Computed values

GGA-PBEsol gives a sheet of Hg2Ga2SSe3 a DOS within ~0.2 eV of E_F of 0.535 states/eV per atom.
GGA-PBEsol gives CuInSe₂ [R3m, rhombohedral] (uniaxial [112̄0] strain of -2%) a DOS within ~0.2 eV of E_F of 0.129 states/eV per atom, an energy relative to the unstrained structure of 1.699 meV atom⁻¹ and a uniaxial normal stress (compression negative) of -1.154 GPa.
DFT-LDA gives SnZrS₂Se₂ [P2/m, monoclinic] a DOS within ~0.2 eV of E_F of 0.224 states/eV per atom.
LAK predicts that rock-salt MoN (at the lattice parameters of TiN) has a DOS within ~0.2 eV of E_F of 0.729 states/eV per atom and an average Fermi velocity of 6.706 10⁵ m/s.
DFT-LDA gives MoReS₄ [P6̄m2, hexagonal] a DOS within ~0.2 eV of E_F of 0.563 states/eV per atom.
WC predicts that Cr₂Cu₂C [P4/mmm, tetragonal] (remark: not the ground state; doubtful) has a DOS within ~0.2 eV of E_F of 0.540 states/eV per atom, a spin polarization around the Fermi energy of -23.94 % and a highest spin moment of any atom of 3.097 μB.
GGA-PBE gives CaZrGe2Si2 [Imm2] a DOS within ~0.2 eV of E_F of 0.438 states/eV per atom.
PW91 gives ScHgC₂ [P4/nmm, tetragonal] a DOS within ~0.2 eV of E_F of 0.414 states/eV per atom.